MgSr₂As₂ (No. 36), oxygen substituting for arsenic (O_As), at (0, 0.17, 0.73), Wyckoff 4a
functional: hybrid DFT (HSE06)
(0/+) defect level above the top of the valence band: 1.41 eV
donor ionization energy (0/+): 0.43 eV
acceptor ionization energy (-/0): 1.73 eV
(-/0) defect level below the bottom of the conduction band: 0.12 eV

cesium hexafluorozirconate (Cs₂ZrF₆) (No. 164), fluorine vacancy (V_F)
functional: hybrid DFT (HSE06)
(0/+) defect level above the top of the valence band: 7.24 eV
donor ionization energy (0/+): 1.98 eV
acceptor ionization energy (-/0): 8.73 eV
(-/0) defect level below the bottom of the conduction band: 0.49 eV

GaAgSiSe₄ (No. 82), silicon vacancy (V_Si)
functional: hybrid DFT (HSE06)
remark: further charges may be stable
(0/2+) defect level above the top of the valence band: 0.79 eV
(0/2+) defect level below the bottom of the conduction band: 1.86 eV
acceptor ionization energy (-/0): 1.48 eV
(-/0) defect level below the bottom of the conduction band: 1.17 eV
(2-/-) defect level above the top of the valence band: 1.89 eV
(2-/-) defect level below the bottom of the conduction band: 0.75 eV

α-quartz SiO2 (P3221), Zr on Si's site next to a vacancy of Si
functional: hybrid DFT (HSE06)
remark: Zr_Si–v_Si can rearrange into a lower defect
acceptor ionization energy (-/0): 2.56 eV
(-/0) defect level below the bottom of the conduction band: 5.22 eV

Cu₁₀Te₄S₁₃ (No. 8), fluorine substituting for sulfur (F_S), 4b position, fractional coordinates 0.37, 0.37, 0.52
functional: r2SCAN with HSE06 band edges
remark: further charges may be stable
(-/+) defect level above the top of the valence band: 0.65 eV
(-/+) defect level below the bottom of the conduction band: 0.60 eV

InTm₂Na₃Se₆ (No. 12), zirconium substituting for thulium (Zr_Tm)
functional: hybrid DFT (HSE06)
remark: further charges may be stable; 4f levels left out
(0/+) defect level above the top of the valence band: 1.81 eV
donor ionization energy (0/+): 0.39 eV

Ge4Se9 (Pca21), I on Se's site, site 4a at 0.15 0.3 0.09
functional: hybrid DFT (HSE06)
(0/+) defect level above the top of the valence band: 1.36 eV
donor ionization energy (0/+): 0.99 eV
acceptor ionization energy (-/0): 1.41 eV
(-/0) defect level below the bottom of the conduction band: 0.94 eV

fergusonite LaNbO4 (C2/c), interstitial La
functional: r2SCAN with HSE06 band edges
(2+/3+) defect level above the top of the valence band: 3.52 eV
(2+/3+) defect level below the bottom of the conduction band: 1.84 eV